Calculated properties

a 4-atom Co cluster on bare RuO2(110), unreacted with the surface / r2SCAN+rVV10 (remark: this method missed its lab check; the slab's magnetism may be an artefact) / energy of the heaped or upright form less the flat-lying form: 1.01 eV
transition state for formation of Nb(SiH3)F4 and HF from NbF5 and SiH4 by homogeneous vapor-phase silylation, singlet path / ωB97X-D3(BJ) / incipient H–F bond distance: 1.10 Å / Mayer's bond order for the nascent hydrogen-fluorine bond: 0.54